transition-state theory on RPBE//r2SCAN+rVV10 predicts that the reaction H* + H* → H2(g) (recombinative desorption) at neighbouring atoms of two dimers in one row (Si-H and Si-H) on hydrogen-covered silicon (001)-2×1 surface with its in-plane lattice parameter changed by +1.5% (periodic surface cell, 2.44 nm²) (remark: r2SCAN+rVV10 missed its lab check on barriers) has a log10 of the rate constant in s⁻¹ at 400 °C of -1.7, a log10 of the rate constant in s⁻¹ at 600 °C of 1.9, a log10 of the rate constant in s⁻¹ at 800 °C of 4.2 and a log10 of the rate constant in s⁻¹ at 1000 °C of 5.8.